| Compound | Space group | Functional | Result |
|---|---|---|---|
| BaTa6O16 | Amm2 | the study of doping limits (r²SCAN, against HSE06's band edges) | n-type pinning energy below the CBM 0.48 eV; E_pin(p-type) − E_VBM 1.42 eV |
| BaCu2Te2 | Pnma | the study of doping limits (r²SCAN+rVV10, against HSE06's band edges) | n-type pinning energy below the CBM 1.05 eV; E_pin(p-type) − E_VBM -0.66 eV |
| Hf3W5Se10Cl6F6 | Amm2 | the study of doping limits (r²SCAN+rVV10, against HSE06's band edges) | n-type pinning energy below the CBM 2.87 eV |
| Ba3Sr3Sc2Ir2O12 | R32 | the study of doping limits (r²SCAN, against HSE06's band edges) | n-type pinning energy below the CBM 2.26 eV |
| Sr2ZnO3 | C2/c | the study of doping limits (r²SCAN, against HSE06's band edges) | n-type pinning energy below the CBM 0.63 eV; E_pin(p-type) − E_VBM 0.39 eV; min(n-type doping limit below CBM, p-type doping limit above VBM) 0.39 eV |
| Be2GeSiP4 | I-4 | the study of doping limits (r²SCAN, against HSE06's band edges) | n-type pinning energy below the CBM -0.36 eV; E_pin(p-type) − E_VBM -0.08 eV; min(n-type doping limit below CBM, p-type doping limit above VBM) -0.36 eV |
| lithium niobite (LiNbO2) | - | the study of doping limits (r²SCAN, against HSE06's band edges) | n-type pinning energy below the CBM 0.44 eV; E_pin(p-type) − E_VBM -0.91 eV |
| ZnIn2SnP4 | I-42m | the study of doping limits (r²SCAN, against HSE06's band edges) | n-type pinning energy below the CBM 0.19 eV; E_pin(p-type) − E_VBM 0.38 eV; larger of the n-type and p-type doping limits 0.38 eV |
| Ag2AlBO4 | I-4 | the study of doping limits (r²SCAN, against HSE06's band edges) | n-type pinning energy below the CBM 0.77 eV; E_pin(p-type) − E_VBM -0.13 eV |
| In3SbS6 | P21/m | the study of doping limits (r²SCAN+rVV10, against HSE06's band edges) | n-type pinning energy below the CBM 0.84 eV; E_pin(p-type) − E_VBM 0.78 eV |
| Bi4In2S9 | P-3c1 | the study of doping limits (r²SCAN+rVV10, against HSE06's band edges) | n-type pinning energy below the CBM 0.10 eV; E_pin(p-type) − E_VBM 0.29 eV; larger of the n-type and p-type doping limits 0.29 eV |
| BaZn2As2 | P-3m1 | the study of doping limits (r²SCAN+rVV10, against HSE06's band edges) | n-type pinning energy below the CBM -0.16 eV; E_pin(p-type) − E_VBM -0.73 eV |
| Ga4SnSb2Se | I-42m | the study of doping limits (r²SCAN+rVV10, against HSE06's band edges) | n-type pinning energy below the CBM 0.41 eV; E_pin(p-type) − E_VBM 0.15 eV |
| ordered Bi2Te2.5S0.5 | Cm | the study of doping limits (r²SCAN+rVV10, against HSE06's band edges) | n-type pinning energy below the CBM 0.04 eV; E_pin(p-type) − E_VBM -0.06 eV |
| W8Sb3As3Se16 | P3 | the study of doping limits (r²SCAN+rVV10, against HSE06's band edges) | n-type pinning energy below the CBM 0.15 eV |
| Mg5InGa6Al3Te20 | C2 | the study of doping limits (r²SCAN, against HSE06's band edges) | n-type pinning energy below the CBM 0.77 eV; E_pin(p-type) − E_VBM 1.05 eV; min(n-type doping limit below CBM, p-type doping limit above VBM) 0.77 eV |
| AlSbO4 | I41md | the study of doping limits (r²SCAN, against HSE06's band edges) | n-type pinning energy below the CBM -0.01 eV |
| Ba4GeP4 | P-43n | the study of doping limits (r²SCAN+rVV10, against HSE06's band edges) | n-type pinning energy below the CBM 0.14 eV; E_pin(p-type) − E_VBM 0.20 eV; larger of the n-type and p-type doping limits 0.20 eV |
| Zn2P2Se6 | C2/m | the study of doping limits (r²SCAN+rVV10, against HSE06's band edges) | n-type pinning energy below the CBM 1.14 eV; E_pin(p-type) − E_VBM 0.00 eV |
| Y2ScN3 | P-3m1 | the study of doping limits (r²SCAN, against HSE06's band edges) | n-type pinning energy below the CBM -2.31 eV; E_pin(p-type) − E_VBM 0.16 eV |
| In2SeS2 | R3m | the study of doping limits (r²SCAN+rVV10, against HSE06's band edges) | n-type pinning energy below the CBM -0.51 eV |
| Sn3Ge19Si4 | C2 | the study of doping limits (r²SCAN+rVV10, against HSE06's band edges) | n-type pinning energy below the CBM -0.31 eV |
| RuOsTe4 | P21212 | the study of doping limits (r²SCAN+rVV10, against HSE06's band edges) | n-type pinning energy below the CBM -0.07 eV; E_pin(p-type) − E_VBM -0.68 eV |
| La7Ni4Sb3Te6 | P31m | the study of doping limits (r²SCAN+rVV10, against HSE06's band edges) | n-type pinning energy below the CBM -0.36 eV |
| GeSi4Br2 | P-3m1 | the study of doping limits (r²SCAN+rVV10, against HSE06's band edges) | n-type pinning energy below the CBM -0.43 eV |
| Ga4GeSb2Te | I-42m | the study of doping limits (r²SCAN+rVV10, against HSE06's band edges) | n-type pinning energy below the CBM 0.57 eV; E_pin(p-type) − E_VBM -0.05 eV; larger of the n-type and p-type doping limits 0.57 eV |
| ordered InAs0.8P0.2 | Cm | the study of doping limits (r²SCAN, against HSE06's band edges) | n-type pinning energy below the CBM -1.24 eV; E_pin(p-type) − E_VBM -0.51 eV |
| Er2OS2 | P21/c | the study of doping limits (r²SCAN, against HSE06's band edges) | n-type pinning energy below the CBM 0.00 eV; E_pin(p-type) − E_VBM 0.10 eV |
| MgBeSi2P4 | I-4 | the study of doping limits (r²SCAN, against HSE06's band edges) | n-type pinning energy below the CBM -0.21 eV; E_pin(p-type) − E_VBM 0.81 eV; larger of the n-type and p-type doping limits 0.81 eV |
| KSrSiTe3 | Cmcm | the study of doping limits (r²SCAN, against HSE06's band edges) | n-type pinning energy below the CBM 1.02 eV; E_pin(p-type) − E_VBM 1.05 eV; min(n-type doping limit below CBM, p-type doping limit above VBM) 1.02 eV |
| Cs5BiO4 | C2/m | the study of doping limits (r²SCAN+rVV10, against HSE06's band edges) | n-type pinning energy below the CBM 0.48 eV |
| Sr3Ga3Ge2TaO14 | P321 | the study of doping limits (r²SCAN, against HSE06's band edges) | n-type pinning energy below the CBM 1.19 eV; E_pin(p-type) − E_VBM 2.05 eV |